Simulation summary

Compound; System; Theory; Quadrupole coupling eQVzz/h of ¹⁴N [MHz]; Net spin on the atom (in its Voronoi cell) [electrons]
wurtzite aluminum nitride; silicon on the aluminum site adjacent to lithium on the aluminum site, charge 0, spin 1/2, about C1 symmetry, nucleus: N with 3 Al at 1.88 to 1.89 Å and 1 Li at 2.36 Å, with the most spin; r2SCAN on HSE06 geometries; 4.87; 0.679